Computed values

(2,4-dimethylpentadienyl)(ethylcyclopentadienyl)ruthenium adsorbed on amorphous MoO<sub>3</sub>, OH coverage 4.1 nm⁻² (native MoOx model) (1.46 nm² supercell) was studied in transition-state theory on optB88-vdW//r²SCAN+rVV10 (remark: not checked against measurements; an electron probably moves on adsorption; its electronic state is in doubt; one patch of a glass that a learned potential made; the adsorbed molecule is an ion), where its activation energy for molecular desorption from the Arrhenius equation at 250 °C equals 1.65 eV, its 150 °C rate constant for desorption as the intact molecule, as log10(k/s⁻¹) equals -2.2, its 250 °C rate constant for desorption as the intact molecule, as log10(k/s⁻¹) equals 1.6, its 350 °C rate constant for desorption as the intact molecule, as log10(k/s⁻¹) equals 4.1 and its 450 °C rate constant for desorption as the intact molecule, as log10(k/s⁻¹) equals 6.0.
Within transition-state theory on ωB97M-V//r²SCAN+rVV10, tetrakis(dimethylamido)hafnium adsorbed on a full inhibitor layer of 1,2-ethanedithiol (bound by ethanedithiol + NH2* → C2H5S2* + NH3; 3.4 per nm²) on amorphous Si<sub>3</sub>N<sub>4</sub> film surface with NH<sub>2</sub> and NH site densities of 4.3 and 4.3 nm⁻², respectively (1.16 nm² supercell) (remark: not checked against measurements; one patch of a glass that a learned potential made; the reference layer relaxed to a lower form; the slab has a lower form; with estimated vibrations) is found to have an activation energy for molecular desorption from the Arrhenius equation at 250 °C of 0.89 eV, a 150 °C rate constant for desorption as the intact molecule, as log10(k/s⁻¹) of 9.4, a 250 °C rate constant for desorption as the intact molecule, as log10(k/s⁻¹) of 11.4 and a 350 °C rate constant for desorption as the intact molecule, as log10(k/s⁻¹) of 12.8.
Within transition-state theory on optB88-vdW//r²SCAN+rVV10, HfCl4 adsorbed on a full inhibitor layer of butylsilane (bound by SiH3(nBu) → SiC4H11* + ½ H2; 6.1 per nm²), less one molecule per cell, on clean copper (111) surface (1.48 nm² supercell) (remark: not checked against measurements; with estimated vibrations) is found to have an activation energy for molecular desorption from the Arrhenius equation at 250 °C of 0.54 eV, a 150 °C rate constant for desorption as the intact molecule, as log10(k/s⁻¹) of 10.1, a 250 °C rate constant for desorption as the intact molecule, as log10(k/s⁻¹) of 11.3 and a 350 °C rate constant for desorption as the intact molecule, as log10(k/s⁻¹) of 12.1.
Within transition-state theory on r²SCAN+rVV10, HfCl4 adsorbed on a full inhibitor layer of (dimethylamino)trimethylsilane (bound by SiMe3(NMe2) + H* → SiC3H9* + C2H7N; 2.3 per nm²), less one molecule per cell, on hydroxylated rutile SnO<sub>2</sub>(110) surface, terminal OH density 4.7 nm⁻² and bridging OH density 4.7 nm⁻² (1.29 nm² supercell) (remark: not checked against measurements; sensitive to the slab's thickness; with estimated vibrations) is found to have an activation energy for molecular desorption from the Arrhenius equation at 250 °C of 1.89 eV, a log10(ν<sub>des</sub> / s⁻¹) for desorption of the intact molecule at 250 °C of 18.0, a 150 °C rate constant for desorption as the intact molecule, as log10(k/s⁻¹) of -4.6, a 250 °C rate constant for desorption as the intact molecule, as log10(k/s⁻¹) of -0.3 and a 350 °C rate constant for desorption as the intact molecule, as log10(k/s⁻¹) of 2.7.
Within transition-state theory on r²SCAN+rVV10, Mo(CO)6 adsorbed on a full inhibitor layer of ethanethiol (bound by EtSH → C2H5S* + ½ H2; 5.0 per nm²), less one molecule per cell, on bare (100) face of TiN (1.78 nm² supercell) (remark: not checked against measurements; with estimated vibrations) is found to have an activation energy for molecular desorption from the Arrhenius equation at 250 °C of 0.73 eV, a log10(ν<sub>des</sub> / s⁻¹) for desorption of the intact molecule at 250 °C of 18.9, a 150 °C rate constant for desorption as the intact molecule, as log10(k/s⁻¹) of 10.2, a 250 °C rate constant for desorption as the intact molecule, as log10(k/s⁻¹) of 11.9 and a 350 °C rate constant for desorption as the intact molecule, as log10(k/s⁻¹) of 13.0.
(1-ethyl-1,4-cyclohexadiene)(ethylbenzene)ruthenium adsorbed on amorphous WO3 with 4.1 OH per nm² (a model of tungsten's native oxide) (1.46 nm² cell) was studied in transition-state theory on optB88-vdW//r²SCAN+rVV10 (remark: not checked against measurements; an electron probably moves on adsorption; crowded by its periodic images; one patch of a glass that a learned potential made; the adsorbed molecule is an ion), where its activation energy for molecular desorption from the Arrhenius equation at 250 °C equals 1.34 eV, its 150 °C rate constant for desorption as the intact molecule, as log10(k/s⁻¹) equals 1.9, its 250 °C rate constant for desorption as the intact molecule, as log10(k/s⁻¹) equals 5.0, its 350 °C rate constant for desorption as the intact molecule, as log10(k/s⁻¹) equals 7.0 and its 450 °C rate constant for desorption as the intact molecule, as log10(k/s⁻¹) equals 8.5.
Tris(acetylacetonato)ruthenium adsorbed on a-HfO<sub>2</sub> with an OH site density of 6.7 sites/nm² (2.39 nm² supercell) was studied in transition-state theory on rev-vdW-DF2//r²SCAN+rVV10 (remark: not checked against measurements; one patch of a glass that a learned potential made), where its activation energy for molecular desorption from the Arrhenius equation at 250 °C equals 1.09 eV, its 150 °C rate constant for desorption as the intact molecule, as log10(k/s⁻¹) equals 7.9, its 250 °C rate constant for desorption as the intact molecule, as log10(k/s⁻¹) equals 10.4 and its 350 °C rate constant for desorption as the intact molecule, as log10(k/s⁻¹) equals 12.1.
WF6 adsorbed on a full inhibitor layer of acetic acid (bound by AcOH → C2H3O2* + ½ H2; 7.4 per nm²) on clean tungsten (110) surface (1.48 nm² supercell) was studied in transition-state theory on r²SCAN+rVV10 (remark: not checked against measurements; the adsorbed precursor is ionized, so this holds only at about one per cell; with estimated vibrations), where its activation energy for molecular desorption from the Arrhenius equation at 400 °C equals 0.85 eV, its log10(ν<sub>des</sub> / s⁻¹) for desorption of the intact molecule at 400 °C equals 15.5, its 250 °C rate constant for desorption as the intact molecule, as log10(k/s⁻¹) equals 7.3, its 400 °C rate constant for desorption as the intact molecule, as log10(k/s⁻¹) equals 9.1 and its 550 °C rate constant for desorption as the intact molecule, as log10(k/s⁻¹) equals 10.3.
Tris(tert-butoxy)(hydroxy)silane adsorbed on a full inhibitor layer of aniline (bound by aniline → C6H6N* + ½ H2; 1.9 per nm²) on clean ruthenium (0001) surface (1.57 nm² supercell) was studied in transition-state theory on rev-vdW-DF2//r²SCAN+rVV10 (remark: not checked against measurements; with estimated vibrations), where its activation energy for molecular desorption from the Arrhenius equation at 250 °C equals 1.25 eV, its 150 °C rate constant for desorption as the intact molecule, as log10(k/s⁻¹) equals 4.7, its 250 °C rate constant for desorption as the intact molecule, as log10(k/s⁻¹) equals 7.6 and its 350 °C rate constant for desorption as the intact molecule, as log10(k/s⁻¹) equals 9.5.
HfCl4 adsorbed on a full inhibitor layer of acetic acid (bound by AcOH + OH* → C2H3O2* + H2O; 4.5 per nm²), less one molecule per cell, on hydroxylated monoclinic ZrO<sub>2</sub>(-111) with 4.5 bridging OH nm⁻² (1.33 nm² supercell) was studied in transition-state theory on optB88-vdW//r²SCAN+rVV10 (remark: not checked against measurements; with estimated vibrations), where its activation energy for molecular desorption from the Arrhenius equation at 250 °C equals 2.04 eV, its 150 °C rate constant for desorption as the intact molecule, as log10(k/s⁻¹) equals -7.1, its 250 °C rate constant for desorption as the intact molecule, as log10(k/s⁻¹) equals -2.4 and its 350 °C rate constant for desorption as the intact molecule, as log10(k/s⁻¹) equals 0.8.
Hydridodimethylaluminium adsorbed on a full inhibitor layer of (dimethylamino)trimethylsilane (bound by SiMe3(NMe2) + H* → SiC3H9* + C2H7N; 2.8 per nm²) on a-SiO<sub>2</sub> with an OH site density of 4.1 sites/nm² (1.45 nm² supercell) was studied in transition-state theory on optB88-vdW//r²SCAN+rVV10 (remark: not checked against measurements; one patch of a glass that a learned potential made; the slab has a lower form; with estimated vibrations), where its activation energy for molecular desorption from the Arrhenius equation at 250 °C equals 0.75 eV, its 150 °C rate constant for desorption as the intact molecule, as log10(k/s⁻¹) equals 10.6 and its 250 °C rate constant for desorption as the intact molecule, as log10(k/s⁻¹) equals 12.4.
Bis(cyclopentadienyl)ruthenium adsorbed on a-Si<sub>2</sub>N<sub>2</sub>O surface with 1.7 NH<sub>2</sub> nm⁻², 3.4 OH nm⁻² and 3.4 NH nm⁻² (1.18 nm² supercell) was studied in transition-state theory on ωB97M-V//r²SCAN+rVV10 (remark: not checked against measurements; one patch of a glass that a learned potential made; the slab has a lower form), where its activation energy for molecular desorption from the Arrhenius equation at 250 °C equals 0.75 eV, its 150 °C rate constant for desorption as the intact molecule, as log10(k/s⁻¹) equals 7.6, its 250 °C rate constant for desorption as the intact molecule, as log10(k/s⁻¹) equals 9.3, its 350 °C rate constant for desorption as the intact molecule, as log10(k/s⁻¹) equals 10.5 and its 450 °C rate constant for desorption as the intact molecule, as log10(k/s⁻¹) equals 11.3.
Within transition-state theory on optB88-vdW//r²SCAN+rVV10, dicarbonyl(cyclopentadienyl)cobalt adsorbed on a full inhibitor layer of (dimethylamino)trimethylsilane (bound by SiMe3(NMe2) → SiC5H14N* + ½ H2; 2.0 per nm²), less one molecule per cell, on clean cobalt (0001) surface (1.47 nm² supercell) (remark: not checked against measurements; with estimated vibrations) is found to have an activation energy for molecular desorption from the Arrhenius equation at 250 °C of 2.74 eV, a 150 °C rate constant for desorption as the intact molecule, as log10(k/s⁻¹) of -14.0, a 250 °C rate constant for desorption as the intact molecule, as log10(k/s⁻¹) of -7.7 and a 350 °C rate constant for desorption as the intact molecule, as log10(k/s⁻¹) of -3.5.
MoCl5 adsorbed on ZnO(0001) (wurtzite, hydroxylated, bridging OH 5.6/nm²) (1.08 nm² supercell) was studied in transition-state theory on optB88-vdW//r²SCAN+rVV10 (remark: not checked against measurements; includes a rearrangement of the surface; the polar slab has an unscreened field), where its activation energy for molecular desorption from the Arrhenius equation at 250 °C equals 4.41 eV, its 150 °C rate constant for desorption as the intact molecule, as log10(k/s⁻¹) equals -34.6, its 250 °C rate constant for desorption as the intact molecule, as log10(k/s⁻¹) equals -24.5, its 350 °C rate constant for desorption as the intact molecule, as log10(k/s⁻¹) equals -17.7 and its 450 °C rate constant for desorption as the intact molecule, as log10(k/s⁻¹) equals -12.8.
WF6 adsorbed on a full inhibitor layer of (dimethylamino)trimethylsilane (bound by SiMe3(NMe2) + H* → SiC3H9* + C2H7N; 2.7 per nm²) on a-Al<sub>2</sub>O<sub>3</sub> with an OH site density of 7.2 sites/nm² (1.11 nm² supercell) was studied in transition-state theory on optB88-vdW//r²SCAN+rVV10 (remark: not checked against measurements; one patch of a glass that a learned potential made; the slab has a lower form; with estimated vibrations), where its activation energy for molecular desorption from the Arrhenius equation at 400 °C equals 0.37 eV, its 250 °C rate constant for desorption as the intact molecule, as log10(k/s⁻¹) equals 11.8, its 400 °C rate constant for desorption as the intact molecule, as log10(k/s⁻¹) equals 12.7 and its 550 °C rate constant for desorption as the intact molecule, as log10(k/s⁻¹) equals 13.2.
H2 adsorbed on Si(100)-(2×1), with one H on each dimer atom, carrying the product of Si-H* + Ru(EtCp)(dmpd) → Si-Ru(EtCp)* + Hdmpd (1.18 nm² supercell) was studied in transition-state theory on r²SCAN+rVV10 (remark: not checked against measurements; the reference surface relaxed to a lower form), where its activation energy for molecular desorption from the Arrhenius equation at 250 °C equals 0.16 eV, its log10(ν<sub>des</sub> / s⁻¹) for desorption of the intact molecule at 250 °C equals 11.8, its 150 °C rate constant for desorption as the intact molecule, as log10(k/s⁻¹) equals 9.8, its 250 °C rate constant for desorption as the intact molecule, as log10(k/s⁻¹) equals 10.2, its 350 °C rate constant for desorption as the intact molecule, as log10(k/s⁻¹) equals 10.5 and its 450 °C rate constant for desorption as the intact molecule, as log10(k/s⁻¹) equals 10.6.
Bis(ethylcyclopentadienyl)ruthenium adsorbed on a full inhibitor layer of butanethiol (bound by BuSH → C4H9S* + H*; 4.4 per nm²) on pristine NiSi(010) in the Pnma setting, where b is the smallest lattice parameter (1.13 nm² supercell) was studied in transition-state theory on optB88-vdW//r²SCAN+rVV10 (remark: not checked against measurements; the slab has a lower form; with estimated vibrations), where its activation energy for molecular desorption from the Arrhenius equation at 250 °C equals 0.94 eV, its 150 °C rate constant for desorption as the intact molecule, as log10(k/s⁻¹) equals 7.0, its 250 °C rate constant for desorption as the intact molecule, as log10(k/s⁻¹) equals 9.1 and its 350 °C rate constant for desorption as the intact molecule, as log10(k/s⁻¹) equals 10.6.
Within transition-state theory on optB88-vdW//r²SCAN+rVV10, RuO4 adsorbed on bare (100) face of TiC (1.21 nm² supercell) (remark: not checked against measurements; a structure isn't fully relaxed) is found to have an activation energy for molecular desorption from the Arrhenius equation at 250 °C of 4.05 eV, a 150 °C rate constant for desorption as the intact molecule, as log10(k/s⁻¹) of -29.8, a 250 °C rate constant for desorption as the intact molecule, as log10(k/s⁻¹) of -20.5, a 350 °C rate constant for desorption as the intact molecule, as log10(k/s⁻¹) of -14.3 and a 450 °C rate constant for desorption as the intact molecule, as log10(k/s⁻¹) of -9.8.
Within transition-state theory on ωB97M-V//r²SCAN+rVV10, MoOCl4 adsorbed on amorphous InGaZnO4 with 6.9 OH per nm² (1.16 nm² cell) (remark: not checked against measurements; includes a rearrangement of the surface; one patch of a glass that a learned potential made; the adsorbed molecule has a nearly broken bond; the slab has a lower form) is found to have an activation energy for molecular desorption from the Arrhenius equation at 250 °C of 2.60 eV, a 150 °C rate constant for desorption as the intact molecule, as log10(k/s⁻¹) of -13.3, a 250 °C rate constant for desorption as the intact molecule, as log10(k/s⁻¹) of -7.4, a 350 °C rate constant for desorption as the intact molecule, as log10(k/s⁻¹) of -3.3 and a 450 °C rate constant for desorption as the intact molecule, as log10(k/s⁻¹) of -0.5.